Calculated properties

r2SCAN meta-GGA run on Ru2Si (Pnma) finished: bulk elastic modulus = 281 GPa
r2SCAN meta-GGA run on MgCu6Zn5 (P3m1) finished: bulk elastic modulus = 109 GPa
rev-vdW-DF2 run on WSiP3 (R-3m) finished: bulk elastic modulus = 64 GPa
r2SCAN meta-GGA run on AlGaIr2 (Fm-3m) finished: bulk elastic modulus = 251 GPa
r2SCAN+rVV10 run on TiBeO3 (R-3c) finished: bulk elastic modulus = 240 GPa
r2SCAN+rVV10 run on WVSe2S2 (P-6m2) finished: bulk elastic modulus = 52 GPa
r2SCAN+rVV10 run on BeAgLiSiTe4 (I-4) finished: bulk elastic modulus = 43 GPa
r2SCAN+D4 run on Ga4TeSe3 (P3m1) finished: bulk elastic modulus = 29 GPa